DFT results

Mo3RuFe8 [P3m1, trigonal] was studied in r2SCAN, where its lattice constant a equals 4.796 Å and its length of lattice vector c equals 7.769 Å. Within N12, Si substituting for Te (Si_Te) in stannite Cu2CdGeTe4 (1 in every 16 substituted) (remark: doubtful: it includes the strain energy of another functional's geometry) is found to have a ΔE_sub of 1.89 eV.